We ran r2SCAN+SOC on hexagonal Ru3GaGe2 (space group P-6m2) (remark: doubtful: it includes the strain energy of another functional's geometry) and found that its ΔE relative to the P6/mmm ordered structure (60% unlike pairs) is 86.69 meV/atom.